First-principles data

formula; symmetry; system; functional; remark; isotropic ¹⁹⁵Pt hyperfine coupling constant A_iso [MHz]
HZO (HfZrO4); Pc; Pt on the Hf site (Pt(Hf)), polar orthorhombic phase, Hf and Zr in alternate (001) planes, charge -3, spin 1/2, about C1 symmetry, nucleus: Pt with 3 O at 2.00 to 2.26 Å, 1 Zr at 2.77 Å and 1 Hf at 2.94 Å, part of the defect and with the most spin; PBEsol on HSE06 geometries; "transition-metal guests' couplings missed their lab check; this charge is never the stable one; much of the isotropic part may be the PAW potential's error; the orbital term is left out, and may be large"; 3412
wurtzite AlN; P63mc; Pt on Al's site, charge +2, spin 1/2, about Cs symmetry, nucleus: Pt with 4 N at 1.97 to 2.03 Å, part of the defect and with the most spin; HSE06 hybrid DFT; "transition-metal guests' couplings missed their lab check; much of the isotropic part may be the PAW potential's error; the orbital term is left out, and may be large"; -850
B1 magnesium oxide; -; Pt on the Mg site (Pt(Mg)), charge +1, spin 1/2, about D4h symmetry, nucleus: Pt with 6 O at 2.06 to 2.26 Å, part of the defect and with the most spin; PBEsol on HSE06 geometries; "transition-metal guests' couplings missed their lab check; much of the isotropic part may be the PAW potential's error; the orbital term is left out, and may be large"; 55.9